First-principles data

Compound & Symmetry & System & Theory & Remark & Magnetic moment [μ_B/atom] \\
\hline
PtMn & P4/mmm & (101) surface, 8.9 Å film & PBEsol & not the ground state & 2.2 \\